Computed values

Hf2S (space group P63/mmc), (11-20) surface, 5.0 Å film; r²SCAN; surface formation energy 2.0 J/m²
Sr3Ta2O8 (space group R-3m); r²SCAN; length of lattice vector a 5.939 Å; lattice parameter c 20.08 Å
(001)-oriented CuTe<sub>8</sub>V<sub>4</sub> surface (space group No. 216), 5.4 Å film; HSE06; density of states within about 0.2 eV of the Fermi energy 0.228 states/eV per atom; degree of spin polarisation around E<sub>F</sub> -27.99 %; largest local spin magnetic moment μ<sub>spin</sub> 2.068 μ_B
Nb<sub>2</sub>PtZr (space group No. 40); r²SCAN; V/N 18 Å³/atom
SSe<sub>3</sub>Te<sub>2</sub>Zr<sub>3</sub> (space group No. 156), Nb dopant on a Zr site (site 3 of 3), 1 in 12; r²SCAN+rVV10+SOC; density of states within about 0.4 eV of the Fermi energy 0.302 states/eV per atom
(10-11)-oriented Ir<sub>2</sub>RuSi<sub>2</sub> surface (space group No. 164), 11.4 Å film; r²SCAN+SOC (remark: doubtful: it includes the strain energy of another functional's geometry); surface formation energy 2.1 J/m²
AlN<sub>2</sub>SiTi<sub>4</sub> (space group No. 187), neutral vacant Al site, 32-atom cell, from the pure elements; HSE06 (remark: doubtful: it includes the strain energy of another functional's geometry); formation energy E<sub>f</sub> 3.4 eV
Be<sub>12</sub>Pd (space group No. 139), neutral vacant Pd site, 52-atom cell; PBEsol; density of states within about 0.4 eV of the Fermi energy 0.180 states/eV per atom
AlB2-type scandium diboride, Sr dopant on a Sc site, 25% Sr; r²SCAN+SOC; density of states within about 0.4 eV of the Fermi energy 0.305 states/eV per atom
AlCd<sub>2</sub>LiSe<sub>4</sub> (space group No. 82), neutral vacant Al site, 40-atom cell; PBEsol0 (remark: doubtful: the run may have ended in a false, metastable or unconverged electronic or spin state); calculated largest eigenvalue gap in the neighborhood of the Fermi level 1.265 eV; calculated energy separation between the highest filled and lowest empty states 0.000 eV; largest local spin magnetic moment μ<sub>spin</sub> 0.220 μ_B
(110)-oriented RbSb<sub>2</sub> surface (space group No. 12), 8.0 Å film; HSE06 (remark: doubtful: it includes the strain energy of another functional's geometry); surface formation energy 0.3 J/m²
(100)-oriented AuNiSn<sub>3</sub> surface (space group No. 14), 13.1 Å film; HISS (remark: doubtful); density of states within about 0.2 eV of the Fermi energy 0.333 states/eV per atom